Calculated properties

cubic CoAsTe (#198)
functional: PBEsol
formation energy: -0.30 eV per atom